DFT results

trigonal HfTa2C2Si (P-3m1, No. 164), under 10 GPa pressure by DFT (PBE) → DOS near EF (about ±0.2 eV) 0.559 states/eV per atom
Pd2IrNiGe2 (P-6m2) by DFT-LDA → DOS near EF (about ±0.2 eV) 0.491 states/eV per atom
tetragonal TiTaO4 (P-4m2, No. 115) by LAK → DOS near EF (about ±0.2 eV) 0.339 states/eV per atom, spin polarization near EF 81.60 %, highest spin moment of any atom 0.820 Bohr magnetons
hexagonal BaMoS3 (P63/mmc, No. 194) by DFT (PBEsol) → DOS near EF (about ±0.2 eV) 0.416 states/eV per atom, spin polarization near EF 66.38 %, highest spin moment of any atom 1.024 Bohr magnetons
trigonal Y2Au2MgSn (P3m1, No. 156) by DFT-LDA → DOS near EF (about ±0.2 eV) 0.832 states/eV per atom
tetragonal CuO2 (P42/mnm, No. 136) by PBE+U → DOS near EF (about ±0.2 eV) 0.930 states/eV per atom
rhombohedral CdSnP2 (R3m, No. 160) by AM05 → DOS near EF (about ±0.2 eV) 0.130 states/eV per atom
monoclinic PtNiGeSi (Pm, No. 6), under biaxial strain of +2.4% in the (001) plane, other dimensions fixed by SCAN → DOS near EF (about ±0.2 eV) 0.347 states/eV per atom